Q: What does r²SCAN+rVV10 give for the etch step (*Si)2(*SiCl)SiCl + Cl(g) → (*Si)(*SiCl)SiCl2 + *Si• (Cl• breaking the Si-Si back bond) on Si(100)-(2×1):Cl with one Cl on each dimer atom (simulation cell with a 1.18 nm² cross-section parallel to the surface) (remark: not checked against measurements; without the halogen atom's spin-orbit coupling)?
A: The adsorption energy before reaction (negative if bound) is -0.27 eV.

Q: What does HSE06-D3(BJ)//r²SCAN+rVV10 with a CCSD(T) cluster correction give for the etch step (*O)3Si(OH) + H3PO4(g) → (*O)2Si(OH)(OPO(OH)2) + *OH (H3PO4 breaking the Si-O back bond) on noncrystalline SiO2 surface with 4.1 OH per 100 Å² (at the Si atom initially coordinated to four O atoms at 1.59, 1.62, 1.64 and 1.65 Å, breaking the 1.65 Å bond, 1.45 nm² supercell) (remark: not checked against measurements; one patch of a glass that a learned potential made; one site of one small amorphous model; the surface is metastable, as it has a lower form)?
A: The adsorption energy before reaction (negative if bound) is -1.43 eV and the reaction energy (from the separated reactants to the product) is -1.31 eV.